O vacancy in the vicinity of the a-InGaZn₄O₇/a-Al₂O₃ interface, a-InGaZn₄O₇ side of interface 1, d = 2.2 Å by HISS (remark: one site in one model; the glass itself may hold the carrier; a lower structure may be missing; the same calculation in HSE06 missed its lab check) → thermodynamic transition level ε(+2/0) relative to the valence band maximum of amorphous InGaZn₄O₇ 2.55 eV
bare W(110) surface, reaction Hf(NMe2)4 → C8H23HfN4* + H* (by C-H scission; Hf(NMe2)4 = tetrakis(dimethylamido)hafnium) at a full inhibitor layer of butanethiol (bound by BuSH → C4H9* + S* + ½ H2; 2.7 per nm²), 10 Pa gas pressure, 1.48 nm² cell by transition-state theory on r2SCAN+rVV10 (remark: not checked against measurements; with estimated vibrations) → Arrhenius activation energy of the surface reaction starting from the adsorbed state at 250 °C 0.62 eV, base-10 logarithm of the Arrhenius A factor for reaction from the adsorbed precursor state in s⁻¹ at 250 °C 8.5, log10(k/s⁻¹) from the adsorbed state at 250 °C 2.6, log10(k_rev/s⁻¹) at 250 °C 9.5, log10 of the reaction probability at 250 °C -8.9
GaAs in F-43m, Frank partial of interstitial type, Burgers vector 1/3⟨111⟩, line along ⟨110⟩, fault plane (111), core structure: 5/7 ring, with every atom fourfold, dipole array with cores 20 Å apart by DFT (r2SCAN) (remark: not checked against measurements) → elastic energy prefactor Kb²/(4π) of the dislocation line 0.342 eV/Å, average excess volume per unit length of the As-core and Ga-core dislocations 1.7 Å³/Å
Σ43 (335)[1-10] symmetric tilt grain boundary in fcc Ag by DFT (r2SCAN) (remark: not checked against measurements; a lower structure may exist; may depend on the cell's size) → work of separation relative to the crystal's relaxed free surfaces 1.65 J/m2